{"compound": "w-AlN", "system": "technetium on the aluminum site (Tc_Al), charge -1, spin 5/2, about C3v symmetry, nucleus: Al with 4 N at 1.85 to 1.90 Å, 3.07 Å from the atom with the most spin, mean of 3 alike", "method": "HSE06", "remark": "the isotropic part lacks core polarization", "²⁷Al Fermi contact coupling A_iso [MHz]": 2.38, "b(²⁷Al) = (A∥ − A_iso)/2 [MHz]": 0.45}
{"compound": "α-Al₂O₃", "system": "hydrogen–hafnium defect pair (Hᵢ–Hf_Al), charge -1, spin 1/2, about C1 symmetry, nucleus: Al with 6 O at 1.83 to 1.98 Å, 3.66 Å from the atom with the most spin", "method": "PBEsol on HSE06 geometries", "remark": "the isotropic part lacks core polarization", "²⁷Al Fermi contact coupling A_iso [MHz]": 46.2, "b(²⁷Al) = (A∥ − A_iso)/2 [MHz]": 0.72}